DFT results

crystal	space group	method	avg. distance from Te to its 5 NNs [Å]	avg. distance from S to its 5 NNs [Å]
Sc2Te5S	Cm	r²SCAN+D3(BJ)	3.020	2.950